First-principles data

crystal & case & theory & remark & initial-state Ga 1s binding-energy shift (relative to its element's mean in the defect-free film) [eV] & initial-state Ga 1s binding-energy shift (relative to the same atom without the defect) [eV] \\
\hline
a-GaZnO (Ga:Zn = 1:1) & Ga atom (bonded to 4 O; 3.00 Å from the defect) at interstitial H (charge -1; as a hydroxyl; nearest metals Ga at 2.3 Å, Zn at 2.4 Å, Zn at 2.6 Å, Zn at 2.7 Å and Zn at 2.9 Å) & DFT-r2SCAN & not checked against measurements; a learned potential made the glass; metals trap two of the electrons; without the cell's charged background, about 0.2 eV higher per unit of positive charge; with the core hole its sign may differ & -0.16 & -0.05 \\